DFT results

At the DFT (r2SCAN) level, monoclinic Cr2Te4V in Cm shows an E_form of -0.49 eV per atom.